According to HSE06 on r2SCAN geometries, an O atom (bonded to 2 In, 1 Ga and 1 Zn; 3.92 Å from the defect) at an O vacancy (charge 0; the missing O was bonded to 2 In and 1 Ga; nearest metals Ga at 1.8 Å, In at 1.8 Å, In at 2.7 Å, Ga at 2.9 Å and Zn at 3.3 Å) in low-density a-InGaZnO4 (ρ = 5.53 g/cm³) (remark: such values missed their lab check; a learned potential made the glass) has a quadrupole coupling C_Q of ¹⁷O of 2.42 MHz.